rhombohedral calcium scandium tantalum oxide Ca2ScTaO6 (space group R-3, #148)
functional: HSE06+BSE
Eb (lowest direct exciton): 0.641 eV
EX (lowest bright state): 4.795 eV
n(589 nm) with excitonic effects: 2.140

hexagonal Mo-Ni compound MoNi2 (space group P6/mmm, #191)
functional: MACE-MPA-0 (machine-learned potential)
bulk modulus: 260 GPa

tetragonal La2SbO2 (space group I4/mmm, #139)
functional: DFT-LDA
density of states within about 0.2 eV of the Fermi energy: 0.173 states/eV per atom

InAlNSb (space group R3m)
functional: PET-OMat-S (machine-learned potential)
remark: doubtful: it relaxed to a cell whose proportions differ from the given one's by over 8%
formation energy: -0.02 eV atom⁻¹

rhombohedral Sn2AsS (space group R-3m, #166)
functional: SCAN+rVV10
density of states within about 0.2 eV of the Fermi energy: 0.495 states/eV per atom

tetragonal gold indium antimonide Au3InSb2 (space group I4/mmm, #139), +3.6% shear strain between [100] and [001]
functional: HSE
density of states within about 0.2 eV of the Fermi energy: 0.315 states/eV per atom

Ba2RhNbO6 (space group Fm-3m)
functional: GGA-PBEsol
lowest optical phonon frequency at Γ (imaginary shown as negative): 120.7 cm-1
directionally averaged lattice thermal conductivity κL at room temperature: 9.371 W/(m K)
isotropic average of the lattice thermal conductivity tensor at room temperature in the absence of isotopic disorder: 9.405 W/(m K)

trigonal ordered Ga0.25In0.75As (space group P-3m1, #164), +3% shear strain between [1-100] and [0001]
functional: HSE
remark: doubtful
density of states within about 0.2 eV of the Fermi energy: 0.315 states/eV per atom

tetragonal Ti-Mo-Co compound Ti4MoCo3 (space group P4/mmm, #123)
functional: HSE
lowest optical phonon frequency at Γ (imaginary shown as negative): 75.07 cm-1

trigonal In8N5P3 (space group P3m1, #156)
functional: HSE
formation energy: 0.08 eV atom⁻¹

tetragonal AuAgCs3Cl2Br3 (space group I4mm, #107)
functional: GGA-PBEsol
calculated VBM–CBM gap: 1.31 eV

rhombohedral La-Pd-Ga compound LaPd2Ga (space group R-3m, #166)
functional: r2SCAN-L
formation energy: -0.83 eV atom⁻¹